DFT results

Q: What does r2SCAN give for LiGeS (space group P$\bar{3}$m1)?
A: The shortest Ge–S distance is 2.23 Å and the shortest Li–S distance is 2.41 Å.

Q: What does r2SCAN+U give for K2PuF6 (space group Immm)?
A: The shortest Pu–F distance is 2.19 Å and the shortest K–F distance is 2.66 Å.

Task: estimate the r2SCAN result for LaFe10Si2 (space group Immm).
Answer: nearest-neighbour Fe–Fe distance 2.38 Å, shortest Fe–Si distance 2.44 Å and shortest La–Fe distance 3.05 Å

Task: estimate the r2SCAN result for TaV$_3$Mo$_8$ (space group Cmmm).
Answer: shortest V–Mo distance 2.60 Å, nearest-neighbour Mo–Mo distance 2.70 Å and shortest Ta–Mo distance 2.74 Å

Task: estimate the r2SCAN result for W2CoIr9 (space group P4/mmm).
Answer: shortest W–Ir distance 2.65 Å, nearest-neighbour Ir–Ir distance 2.71 Å and shortest Co–Ir distance 2.72 Å

Q: What does r2SCAN give for Mn6Si5 (space group Ibam)?
A: The shortest Mn–Si distance is 2.35 Å and the nearest-neighbour Si–Si distance is 2.41 Å.

Task: estimate the r2SCAN result for La$_5$O$_4$(TeO$_3$)$_2$Br$_3$ (space group C2/m).
Answer: shortest Te–O distance 1.85 Å, shortest La–O distance 2.33 Å and shortest La–Br distance 3.24 Å

Task: estimate the r2SCAN result for Rh3AgZn4 (space group P4/mmm).
Answer: shortest Rh–Zn distance 2.57 Å and shortest Ag–Zn distance 2.65 Å

Task: estimate the r2SCAN result for Sc$_6$Rh$_2$O (space group P2$_1$/c).
Answer: shortest Sc–O distance 2.19 Å and shortest Sc–Rh distance 2.60 Å

Q: What does r2SCAN give for La3CuZn (space group Cmcm)?
A: The shortest La–Cu distance is 3.15 Å and the shortest La–Zn distance is 3.15 Å.

Q: What does r2SCAN give for La$_2$Zn$_5$Al$_3$ (space group Ibam)?
A: The shortest Zn–Al distance is 2.52 Å, the nearest-neighbour Zn–Zn distance is 2.54 Å and the shortest La–Zn distance is 3.28 Å.

Task: estimate the r2SCAN+U result for LiZn2V3O8 (space group C2/c).
Answer: shortest V–O distance 1.87 Å, shortest Zn–O distance 1.93 Å and shortest Li–O distance 2.06 Å

Q: What does r2SCAN give for hexagonal TmNi₄B (space group P6/mmm)?
A: The shortest Ni–B distance is 2.02 Å, the nearest-neighbour Ni–Ni distance is 2.45 Å, the shortest Tm–B distance is 2.82 Å and the shortest Tm–Ni distance is 2.82 Å.

Task: estimate the r2SCAN result for Ba$_2$AlSbO$_6$ (space group Fm$\bar{3}$m).
Answer: shortest Al–O distance 1.97 Å, shortest Sb–O distance 2.01 Å and shortest Ba–O distance 2.82 Å

Task: estimate the r2SCAN+U result for LaFeIrO$_6$ (space group P312).
Answer: shortest Ir–O distance 1.93 Å, shortest Fe–O distance 2.01 Å and shortest La–O distance 2.44 Å

Q: What does r2SCAN give for Fe$_2$RhIr$_9$ (space group P4/mmm)?
A: The shortest Fe–Ir distance is 2.68 Å, the nearest-neighbour Ir–Ir distance is 2.69 Å and the shortest Rh–Ir distance is 2.70 Å.

Task: estimate the r2SCAN result for EuPd2(SO4)4 (space group C2/m).
Answer: shortest S–O distance 1.45 Å, shortest Pd–O distance 1.98 Å and shortest Eu–O distance 2.44 Å

Q: What does r2SCAN+rVV10 give for Au(NO$_2$)(NO$_3$)$_4$ (space group P2$_1$/c)?
A: The shortest N–O distance is 1.12 Å and the shortest Au–O distance is 2.00 Å.

Task: estimate the r2SCAN+U result for NiPd$_2$O$_2$(SeO$_4$) (space group C2/c).
Answer: shortest Se–O distance 1.80 Å, shortest Ni–O distance 1.95 Å and shortest Pd–O distance 1.96 Å

Q: What does r2SCAN give for La$_4$InGe (space group C2/c)?
A: The shortest La–Ge distance is 3.16 Å and the shortest La–In distance is 3.32 Å.

Task: estimate the r2SCAN result for UCo$_4$B$_4$ (space group P4$_2$/nmc).
Answer: nearest-neighbour B–B distance 1.74 Å, shortest Co–B distance 2.06 Å and shortest U–Co distance 2.83 Å

Task: estimate the r2SCAN+rVV10 result for Ba$_2$Ag$_2$ThSe$_5$ (space group C2/m).
Answer: shortest Ag–Se distance 2.61 Å, shortest Th–Se distance 2.90 Å and shortest Ba–Se distance 3.22 Å

Q: What does r2SCAN+U+rVV10 give for CsTl$_2$Mn$_3$Cl$_9$ (space group R$\bar{3}$m)?
A: The shortest Mn–Cl distance is 2.49 Å, the shortest Cs–Cl distance is 3.53 Å and the shortest Tl–Cl distance is 3.53 Å.

Task: estimate the r2SCAN+rVV10 result for C$_7$H$_5$Cl$_6$OSb (space group P2$_1$/m).
Answer: shortest H–C distance 1.08 Å, shortest C–O distance 1.24 Å, nearest-neighbour C–C distance 1.38 Å, shortest C–Cl distance 1.72 Å, shortest Sb–O distance 2.23 Å and shortest Sb–Cl distance 2.33 Å